At the ωB97X-D3(BJ) level, gaseous P(SiH3)2 (name: bis(silyl)phosphorus) shows a P-Si distance (center to ligand) of 2.233 Å and a Si-P-Si angle of 91 degrees.

At the PBE0-D3(BJ) level, gaseous P(SiMe3)Cl2 shows a P-Si distance (centre to ligand) of 2.297 Å, a P-Cl distance (centre to ligand) of 2.072 Å, an intrinsic atomic orbital charge on the central P of 0.32 e and a Bader charge on the central P of 0.49 e.

At the PBE0-D3(BJ) level, gaseous P(SiH3)Cl2 shows a P-Si distance (centre to ligand) of 2.280 Å, a P-Cl distance (centre to ligand) of 2.066 Å, an intrinsic atomic orbital charge on the central P of 0.37 e and a Bader charge on the central P of 0.53 e.